Simulation summary

[r2SCAN+rVV10] cubic HfO2(110) (distorted by relaxation) deposited on FeCo(110) (remark: this method missed its lab check): out-of-plane high-frequency dielectric constant of the film = 4.56